Calculated properties

According to GGA-PBE, intermetallic GdNiCu₂ (#166) has a volume of 15.7 Å³/atom.
According to GGA-PBEsol, TlNO₂ (#36) has a volume of 17.8 Å³/atom.
According to r2SCAN+U+rVV10, Sr₂FeO₃Br (#129) has a net spin moment of 0.00 μB per atom.
According to GGA-PBE, the cesium molybdenum oxide Cs₂MoO₄ (#70) has a net spin moment of 0.00 μB per atom.
According to r²SCAN, intermetallic HfNiBe (#62) has a net spin moment of 0.00 μB per atom.
According to r2SCAN+rVV10, the yttrium scandium selenide YScSe₃ (#70) has a volume of 25.9 Å³/atom.
According to r2SCAN+rVV10, the lithium titanium chloride Li₂TiCl₆ (#148) has a theoretical direct gap Eg^dir of 2.43 eV.
According to diffusion Monte Carlo on cohesion (with LDA's fixed nodes), Al₃BC (#194) has an atomisation energy per atom calculated with diffusion QMC of 5.00 eV/atom.